| formula | space group | theory | remark | density of states within about 0.2 eV of the Fermi level [states/eV per atom] |
|---|---|---|---|---|
| ScGe2InTe5 | P3m1, No. 156 | rVV10 | doubtful | 0.185 |